Simulation summary

compound; symmetry; case; method; remark; result
Y3IrRhPtZn3; P3; neutral Y monovacancy, 27-atom cell; LDA; -; density of states within about 0.4 eV of the Fermi level 0.474 states/eV per atom
Ir2CuO6; P4_2/mnm; (100) face, 8.9 Å film; HISS; -; calculated band gap 0.00 eV
CdSnPSb; P1; substitutional Bi on the Sn site, 1 in 10; LDA; doubtful; substitution energy 1.03 eV
Ba2Cu2CoO2S2; I4/mmm; neutral Co monovacancy, 36-atom cell, from the pure elements; PBEsol; -; formation energy -0.35 eV
Cu2HfS3; P2_1/m; -; HSE06; -; calculated smallest direct gap 1.559 eV
MgSn5; P-62m; (10-10) face, 14.8 Å film; r²SCAN; doubtful; density of states within about 0.2 eV of the Fermi level 0.370 states/eV per atom
Na2HgGeS4; Fmm2; -; PET-MAD-S 1.6 (machine-learned potential); -; volume 25.2 Å³/atom
ordered Hg0.5Zn0.5S0.5Te0.5; Cm; -; Stillinger-Weber (force field); -; bulk modulus 63 GPa